Crystal, Symmetry, Case, Theory, "Near-Fermi-level density of states (DOS, window half-width ≈ 0.2 eV) [states/eV per atom]"
VSiTe, #129, "isolated sheet, 1-layer", rVV10, 0.676